Simulation summary

| crystal | symmetry | system | theory | remark | result |
|---|---|---|---|---|---|
| ZrAgYS$_{4}$ | Imma | neutral S vacancy defect (VS) (next to 1 Ag, 1 Y and 2 Zr), 28-atom cell | r2SCAN meta-GGA | - | average displacement of first-nearest-neighbor atoms away from the defect site -0.466 angstrom; maximum host-atom displacement 1.950 angstrom |
| AuCrSe$_{4}$ | P2/m | Nb-on-Cr substitution (NbCr), 1 in 4 | WC | doubtful: the moment doesn't fit the electron count, so bands are partly filled on this k-mesh | cell spin magnetic moment 2.47 μB; maximum local spin moment 3.058 μB |
| Zr$_{4}$Hf$_{4}$Sc$_{3}$ | P-1 | - | DFT (PBEsol) | - | electronic density of states near the Fermi level (within about 0.4 eV) 1.372 states/eV per atom |
| Hf2NiSi2 | C2/m | (010) surface, 5.8 Å film | r2SCAN+rVV10 | - | work function 4.4 eV |